Simulation summary

With r2SCAN on HSE06 geometries, we obtain for Hf_Zr-Ge_Zr in monoclinic zirconia (space group P2_1/c) (charge +1, spin 1/2, about C1 symmetry, nucleus: O with 3 Zr at 2.15 to 2.27 Å and 1 Hf at 2.26 Å, 2.52 Å from the atom with the most spin) (remark: in a test radical the isotropic part was over 25% off the all-electron value) an isotropic ¹⁷O hyperfine coupling a of -6.40 MHz and an axial ¹⁷O hyperfine coupling b (A∥ = a + 2b) of -4.71 MHz.

Calculations on the gas-phase protolysis Rh(EtCp)(chd) + HBr → Rh(chd)Br + EtCpH (EtCpH: 1-ethylcyclopentadiene, chd: 1,3-cyclohexadiene) with ωB97X-D3(BJ) yield an activation entropy at 298 K and 1 bar (from separated reactants, singlet path) of -152.4 J/(mol K) and a zero-point contribution to the activation enthalpy (from separated reactants, singlet path) of 1.4 kJ/mol.

With HSE06 hybrid DFT, we obtain for a Cr_Ge center in rutile germanium dioxide (space group P4_2/mnm) (charge +1, spin 1/2, about D2h symmetry, nucleus: Ge with 6 O at 1.86 to 1.92 Å, 3.44 Å from the atom with the most spin, mean of 4 alike) a quadrupole coupling eQVzz/h of ⁷³Ge of 16.2 MHz, a field-gradient asymmetry η of 0.30, a net spin on the atom (in its Voronoi cell) of 0.001 electrons, a net s spin on the atom (in its PAW sphere) of 0.001 electrons and a net p spin on the atom (in its PAW sphere) of 0.001 electrons.

Calculations on an O atom (neighbours Ga at 1.88 Å (which has 5 O), In at 2.14 Å (6 O), In at 2.33 Å (6 O), In at 2.44 Å (4 O); 3.51 Å from the defect) at an O vacancy with one H 2.4 Å away (charge 0; as H on metal; the missing O was bonded to 1 In and 2 Ga; the metals nearest to the vacant site are In at 1.8 Å, In at 2.4 Å, Ga at 2.6 Å, Zn at 3.0 Å and Ga at 3.5 Å) in a-InGaZnO (In:Ga:Zn = 2:1:1) with LAK on r2SCAN geometries (remark: not checked against measurements; a learned potential made the glass; this form is never the stable one in HSE06) yield an isotropic ¹⁷O hyperfine coupling of -35.4 MHz, a principal ¹⁷O hyperfine value (smallest in size) of -29.0 MHz, a principal ¹⁷O hyperfine value (middle in size) of -29.1 MHz and a principal ¹⁷O hyperfine value (largest in size) of -48.1 MHz.

With HISS, we obtain for O vacancy with added S near the amorphous SiO2/amorphous InGaZnO4 interface (0.3 Å deep in a-SiO2, measured from interface 1) (remark: one site in one model; shallow levels aren't counted; the passivant doesn't stay bonded at the defect; includes a wider rearrangement of the stack; a more oxidized form may be more stable; a charge that is stable in HSE06 wasn't tried in r2SCAN; its depth differs with its charge) a stable charge with the Fermi level at the VBM of amorphous InGaZnO4 of 6 e and a stable charge with the Fermi level at the CBM of amorphous InGaZnO4 of 0.00 e.

Calculations on the ligand transfer F* + Si(CH3)4 → CH3* + SiF(CH3)3, which hands CH3 to a top Hf atom (originally bonded to 6 F) on HfOF2 in amorphous form (1.39 nm² surface cell) with rev-vdW-DF2//r2SCAN+rVV10 (remark: not checked against measurements; one site of one small amorphous model) yield an adsorption energy before reaction (negative if bound) of -0.62 eV, a reaction energy (from the separated reactants to the separated products) of 0.76 eV, a reaction energy (from the separated reactants to the adsorbed products, before desorption) of 0.17 eV and a desorption energy of the gaseous product of 0.59 eV.

With optB88-vdW//rev-vdW-DF2, we obtain for the reaction SiHCl3* → SiCl3* + H* on Si-terminated tetragonal WSi2(112) precovered with 8.0 Cl per nm² (1.24 nm² cell) (remark: the same calculation in rev-vdW-DF2 missed its lab check on clean surfaces' barriers; the surface itself rearranges; counts from the reactant's rearranged layer; the top may be too high, as its layer is in a higher form than the reactant's; may include a further rebuilding of the surface; it binds differently on the clean surface) an energy of the transition state less that on the clean surface, both relative to the gas of 2.67 eV.

With r2SCAN on r2SCAN+rVV10 geometries, we obtain for the reaction La-O + NH3 → La-NH2 + H-O of one molecule with one La-O bond in amorphous La2Si2O7 (lowest found in a search over such bonds) (remark: the same calculation in r2SCAN+rVV10 missed its lab check on reaction energies; a learned potential made the glass; the search is unsure in glasses with a metal; the attacked bond doesn't fully break) a reaction energy (from the free gas and the empty glass, negative if favourable) of -0.15 eV.

Calculations on gaseous SiH(NEt2)2 (name: bis(diethylamido)hydridosilicon) with G0W0@ωB97X-D3(BJ)//ωB97X-D3(BJ) (remark: not checked against measurements) yield a binding energy of occupied level 1 (counted from the highest, with levels of like energy grouped) of 6.9 eV, a binding energy of occupied level 2 (counted from the highest, with levels of like energy grouped) of 8.3 eV, a binding energy of occupied level 3 (counted from the highest, with levels of like energy grouped) of 8.7 eV, a binding energy of occupied level 4 (counted from the highest, with levels of like energy grouped) of 9.5 eV, a binding energy of occupied level 5 (counted from the highest, with levels of like energy grouped) of 11.5 eV and a binding energy of occupied level 6 (counted from the highest, with levels of like energy grouped) of 11.6 eV.

With ωB97M-V/SMD//B3LYP-D4, we obtain for the conversion of CH3C(O)OOH and Ge(GeH3)(OGeH3)3 to CH3COOH and Ge(OGeH3)4 in an aqueous medium (1 mol dm⁻³ in pure water, undissociated forms, no explicit solvent) (remark: checked against only a few measurements) a Gibbs energy of reaction at 25 °C of -371.0 kJ/mol and an electronic energy of reaction of -374.8 kJ/mol.

Calculations on interstitial O near the interfaces of the Si(001)/SiO2/Hf0.5Zr0.5O2 stack (0.6 Å deep in the Si from interface 1, upper Si(001) surface facing SiO2, bonds to 2 Si at charge 0 vs. 2 Si at charge -2) with TASK (remark: one site in one model; a metastable level in HSE06; its rebonding leaves an atom further out short of a bond; the defect moves or rebonds away from this site; not converged with the cell's size; its depth differs with its charge; the same calculation in HSE06 missed its lab check) yield a transition level above valence band of Si (0/-1) of 0.51 eV.

With ωB97M-V//ωB97X-D3(BJ), we obtain for the gas-phase dissociation Ti(CH2tBu)Cl3⁺ → Ti(CH2tBu)Cl2 + Cl⁺ (remark: not checked against measurements; the ion is at best metastable) a dissociation energy at 0 K of 7.94 eV.

With r2SCAN+rVV10, we obtain for rock salt AlN with Zn on 4.17% of the cation sites and Ge on 4.17% of the cation sites (stress-free, one quasi-random Al44Zn2Ge2N48 cell) a volume per cation site of 16.64 Å³.

Calculations on the gas-phase dissociative electron attachment e⁻ + Ni(OH)(hfac) → Ni(hfac)⁻ + OH (hfac: hexafluoroacetylacetonato) with B2GP-PLYP-D3(BJ)//ωB97X-D3(BJ) (remark: not checked against measurements; the double hybrid and the other functionals disagree; a ground state's spin is unsure; spin-contaminated; an electronic state is unsure) yield a thermochemical threshold energy at 0 K of 2.58 eV.

With r2SCAN meta-GGA, we obtain for the recoil ejection of O from the surface of initially bare Ru(10-10), then modified (added O: 17.4 per nm²) (kick along the outward normal to the O atom, which has 2 O-Ru bonds to the surface and is outermost, 0.92 nm² cell at 0 K) (remark: this method missed its lab check on differences between elements' cohesive energies) a frozen-atom removal energy (to take neutral O far away with every atom frozen) of 5.95 eV.

Calculations on the reaction Zr* + 4 F* + 4 H2O(g) → Zr vacancy + Zr(OH)4(g) + 4 HF(g) at a top Zr atom (originally bonded to 6 F; already out on the surface, 6.4 Å from its lattice site) on fluorinated (-111) surface of monoclinic ZrO2 with 18.0 F atoms per nm² (after surface restructuring, in a cell of 1.33 nm²) with r2SCAN+rVV10 (remark: this method missed its lab check on which materials etch; the surface has many rebuilt forms, and lower ones may exist; the surface is metastable, as it has a lower form) yield an overall reaction energy per atom removed of 4.92 eV.